Formula; Symmetry; Functional; Result
In₄CoCa; Pmma; r2SCAN; formation energy per atom -0.24 eV atom⁻¹
AgTiS₂O₈; C2/m; r2SCAN+U; magnetic moment 0.00 μ_B/atom
CrVB₃; Cmcm; r2SCAN; "smallest boron–boron separation d_min 1.71 angstrom; minimum chromium–boron bond distance d_min 2.14 angstrom; minimum vanadium–boron bond distance d_min 2.27 angstrom"
Cr₅NiS₈; P2/m; r2SCAN; m(Ni) -1.19 μ_B
Ni₂FeTi; P4/mmm; r2SCAN; "principal EFG component Vzz at the Ti site 0.63 ×10²¹ V/m²; asymmetry parameter of the electric field gradient at Ti 0.00; magnitude of the Ti quadrupole coupling constant 3.75 MHz; highest pure quadrupole resonance frequency of titanium 0.804 MHz; principal EFG component Vzz at the Fe site 2.94 ×10²¹ V/m²; asymmetry parameter of the electric field gradient at Fe 0.00"
Y₈P₃Te₄Se; R3̄m; r2SCAN+rVV10; "number of electrons in occupied 4d states per Y atom 2.1; number of electrons in occupied 3p states per P atom 3.9; EF-referenced center of mass of the occupied P 3p partial DOS -3.48 eV; number of electrons in occupied 5s states per Te atom 1.6; EF-referenced center of mass of the occupied Te 5s partial DOS -12.39 eV; number of electrons in occupied 5p states per Te atom 4.6"
OsTiSr₄O₈; Cmmm; r2SCAN; N(EF) including spin-orbit coupling 0.14 per eV per atom
ZnFe₁₄Mn; Cmmm; r2SCAN; "plasma frequency ωp 5.05 eV; root-mean-square Fermi velocity 4.09 ×10⁵ m/s; resistivity–mean free path product (ρλ) 11.2 ×10⁻¹⁶ Ω m²; minimum plasma energy ħω_p 4.91 eV; ωp,max 5.24 eV; best-axis ρλ 9.07 ×10⁻¹⁶ Ω m²"
V₂CrCsO₇; P2/c; r2SCAN+U; "B/G ratio 1.65; vl 5.25 km s⁻¹; shear wave velocity 3.04 km s⁻¹; Debye sound velocity vD 3.37 km s⁻¹; TD 424 K; minimal lattice thermal conductivity (k_min) 1.1 W m⁻¹ K⁻¹"
GdSb2O4Cl; P4/mmm; r2SCAN shifted to the HSE06 gap; "index of refraction at 589 nm for light polarized perpendicular to the c-axis 2.48; refractive index nc at 589 nm 2.41"
IrCaGe; Pnma; r2SCAN; "interband part of Im ε(ω) at a photon energy of 3 eV 9.9; interband part of Im ε(ω) at a photon energy of 5 eV 6.6"
Al₈ScCa₃; P3m1; r2SCAN; cell volume per atom 20.4 A^3/atom
C11H11N3O2; P-1; r2SCAN+rVV10; "conduction-band effective mass at 7° from the a axis 3.3 m₀; effective mass of electrons (20° from the normal to the a–c plane) 12 m₀; electron effective mass at 6° from the normal to the ab plane 38 m₀"
SnCeCsSe₄; P2₁/m; r2SCAN+rVV10; cell volume per atom 33.2 A^3/atom
RuMo₈; I4/mmm; r2SCAN; calculated band gap 0.00 eV
ordered Ba₀.₅Sr₁.₅CaMoO₆; R3m; r2SCAN; energy spacing of the two uppermost valence bands 0.01 eV
LaCu₂CmO₄; P3̄m1; r2SCAN; VB1–VB2 splitting in the spin channel of the VBM 0.00 eV
Ni₁₅Mn₂Ca₂; R3̄m; r2SCAN; cell volume per atom 12.7 A^3/atom
Lu2MnS4; Fd-3m; r2SCAN; "B/G ratio 2.45; vl 4.47 km s⁻¹; shear wave velocity 2.30 km s⁻¹; Debye sound velocity vD 2.57 km s⁻¹; TD 269 K; minimal lattice thermal conductivity (k_min) 0.62 W m⁻¹ K⁻¹"
RbAgYBr5; C2/c; HSE06; "calculated minimum direct band gap 4.25 eV; calculated fundamental gap including spin–orbit effects 4.21 eV"
CuCsCl₂F; Fmmm; r2SCAN+rVV10 shifted to the HSE06 gap; "calculated absorption onset energy minus bandgap 0.00 eV; absorption threshold for vertical transitions at α = 10 μm⁻¹ 2.71 eV; coefficient of direct absorption for 589 nm light 0.00 per μm; η_max of an ideal 0.5 μm thick solar cell (direct transitions only) 10.0 %"
Y3PdGa5; P-62m; r2SCAN; "principal EFG component Vzz at the Y site -4.78 ×10²¹ V/m²; asymmetry parameter of the electric field gradient at Y 0.24; principal EFG component Vzz at the Pd site 0.03 ×10²¹ V/m²"
AlY₃; P6₃/mmc; r2SCAN; "energy width ΔE of the hyperbolic window 0.00 eV; average interband ε₂ between 800 and 2500 nm 29"
Ga₂AgNb; P4/mmm; r2SCAN; "plasma frequency ωp 5.00 eV; root-mean-square Fermi velocity 8.43 ×10⁵ m/s; resistivity–mean free path product (ρλ) 17.6 ×10⁻¹⁶ Ω m²; minimum plasma energy ħω_p 4.89 eV; ωp,max 5.21 eV; best-axis ρλ 15.9 ×10⁻¹⁶ Ω m²"